- LaInTe₂ (R3m), -2% uniaxial strain along [11-20]: vdW-DF E(ε) − E(0) 1.691 meV/atom, uniaxial stress (tension positive) -0.656 GPa
- Li2HfCl6 (R-3), -3% uniaxial strain along [11-20], other dimensions held: optB88-vdW E(ε) − E(0) 3.508 meV/atom, uniaxial stress (tension positive) -1.789 GPa
- 10H-ZnS (P63mc), -0.8% biaxial strain in the (0001) plane: Stillinger-Weber (force field) E(ε) − E(0) 0.882 meV/atom, average in-plane normal stress (+ tensile, − compressive) -0.937 GPa
- ScCoIr2B2 (Cccm), +1% biaxial strain in the (010) plane: DFT-HSE06 E(ε) − E(0) 3.601 meV/atom, average in-plane normal stress (+ tensile, − compressive) 4.652 GPa
- Sr₂OI₂ (Ibam), +2% biaxial strain in the (100) plane, other dimensions held: r2SCAN+D4 E(ε) − E(0) 5.771 meV/atom, average in-plane normal stress (+ tensile, − compressive) 1.388 GPa
- Ge₂SiC (Pmm2), +3% biaxial strain in the (001) plane, other dimensions held: PET-MAD-S 1.6 (machine-learned potential) (remark: doubtful: it relaxed to a cell whose proportions differ from the given one's by over 8%) E(ε) − E(0) 21.07 meV/atom, average in-plane normal stress (+ tensile, − compressive) 6.642 GPa
- Ga₃AlPAs₃ (Pmm2), +1% biaxial strain in the (001) plane: DFT (LDA) E(ε) − E(0) 1.613 meV/atom, average in-plane normal stress (+ tensile, − compressive) 1.198 GPa
- Mn₂FeAl₃ (P4/mmm), +2.25% shear strain between [001] and [110]: SevenNet-0 (machine-learned potential) E(ε) − E(0) 2.036 meV/atom, shear component of the stress tensor 2.359 GPa
- HfTiN₂O (I4mm), +1.6% biaxial strain in the (110) plane, other dimensions held: DFT-r2SCAN E(ε) − E(0) 10.42 meV/atom, average in-plane normal stress (+ tensile, − compressive) 6.445 GPa
- D019 Fe₃Ga, +1.6% uniaxial strain along [0001]: HISS (remark: doubtful) E(ε) − E(0) 2.849 meV/atom, uniaxial stress (tension positive) 4.047 GPa
- Na₂PtI₆ (R3̄), +3% uniaxial strain along [11-20]: rVV10 E(ε) − E(0) 1.781 meV/atom, uniaxial stress (tension positive) 0.546 GPa
- KIrS₂ (R3m), +1.5% uniaxial strain along [0001]: SCAN E(ε) − E(0) 1.188 meV/atom, uniaxial stress (tension positive) 1.315 GPa